First-principles data

Task: estimate the WC result for the (11-20) surface of CdZnS2 (R3m) (4.0 Å film).
Answer: surface energy σ 0.43 J/m2

Q: What does PBEsol give for a (110) slab of AlCu (P4/mmm, #123) (6.0 Å film)?
A: The surface energy σ is 1.25 J/m2.

Q: What does PET-OMat-S (machine-learned potential) give for a (11-20) slab of GaVGe2 (P3m1, #156) (8.2 Å film)?
A: The surface energy σ is 0.39 J/m2.

Q: What does PBE give for the (101) surface of CuO (P42/mmc) (12.6 Å film)?
A: The surface energy σ is 0.79 J/m2.

Q: What does PBEsol give for a (010) slab of MgCdZn2O4 (Amm2, #38) (7.9 Å film)?
A: The surface energy σ is 2.46 J/m2.

In the lab, NaBr (Fm-3m) shows a surface energy of 0.178 J/m² ((001) face, extrapolated to 0 K, cleavage or contact angle).
Q: What does PBEsol give for the (110) surface of rock-salt NaBr (Fm-3m) (10.5 Å film)?
A: The surface energy σ is 0.30 J/m2.

Task: estimate the PET-OMat-S (machine-learned potential) result for a (101) slab of FeMn (P4/mmm, #123) (11.9 Å film).
Answer: surface energy σ 2.51 J/m2

Experimentally, Ti (P63/mmc) has a mean surface energy of 1.7 J/m².
Task: estimate the PET-OMat-S (machine-learned potential) result for the (10-10) surface of Ti (P6/mmm) (9.0 Å film).
Answer: surface energy σ 1.96 J/m2

Task: estimate the r2SCAN result for a (001) slab of rock-salt PbS (Fm-3m, #225) (14.6 Å film) (remark: doubtful: it includes the strain energy of another functional's geometry).
Answer: surface energy σ 0.23 J/m2

Task: estimate the PBEsol result for the (10-10) surface of Hf2TiC3 (P-3m1) (11.1 Å film).
Answer: surface energy σ 4.15 J/m2

Q: What does PBE give for a (010) slab of Fe3Co2Ni (Cmmm, #65) (11.7 Å film)?
A: The surface energy σ is 2.31 J/m2.

Q: What does PET-OMat-S (machine-learned potential) give for a (001) slab of HfCuGe (I4/mmm, #139) (13.3 Å film)?
A: The surface energy σ is 1.57 J/m2.

Q: What does LDA give for a (10-10) slab of NiAs-type SnCu (P6_3/mmc, #194) (3.5 Å film)?
A: The surface energy σ is 0.90 J/m2.

Q: What does PBE give for a (100) slab of Hf2TaC3 (C2/m, #12) (13.6 Å film) (remark: doubtful: it includes the strain energy of another functional's geometry)?
A: The surface energy σ is 1.66 J/m2.

Q: What does LDA give for the (001) surface of rutile CrO2 (P42/mnm) (7.2 Å film) (remark: doubtful: it includes the strain energy of another functional's geometry)?
A: The surface energy σ is 2.29 J/m2.

Q: What does MACE-MPA-0 (machine-learned potential) give for a (010) slab of LiBi2 (Cmcm, #63) (7.6 Å film)?
A: The surface energy σ is 0.39 J/m2.

Q: What does PET-MAD-S 1.6 (machine-learned potential) give for a (100) slab of V3B4 (Immm, #71) (7.4 Å film)?
A: The surface energy σ is 4.06 J/m2.

Task: estimate the PBE result for a (11-20) slab of CaCdGeP2 (P6_3mc, #186) (5.9 Å film) (remark: doubtful: it includes the strain energy of another functional's geometry).
Answer: surface energy σ 0.68 J/m2

Task: estimate the r2SCAN result for a (100) slab of ZrGeTe (P4/nmm, #129) (5.8 Å film).
Answer: surface energy σ 1.34 J/m2

Task: estimate the PBEsol result for the (001) surface of Ni3Sn2Sb2 (C2/m) (5.1 Å film).
Answer: surface energy σ 0.81 J/m2

Q: What does PBE give for a (10-10) slab of NiPt (R-3m, #166) (4.7 Å film)?
A: The surface energy σ is 1.87 J/m2.

Task: estimate the PET-OMAD-S (machine-learned potential) result for the (010) surface of PtPdTe4 (P21/c) (9.9 Å film).
Answer: surface energy σ 0.34 J/m2

Task: estimate the WC result for a (0001) slab of GaAlO3 (R-3, #148) (17.9 Å film) (remark: doubtful: it includes the strain energy of another functional's geometry).
Answer: surface energy σ 1.54 J/m2

Task: estimate the r²SCAN+SOC result for a (100) slab of HfPtGe2 (Pmn2_1, #31) (3.8 Å film) (remark: doubtful: it includes the strain energy of another functional's geometry).
Answer: surface energy σ 1.28 J/m2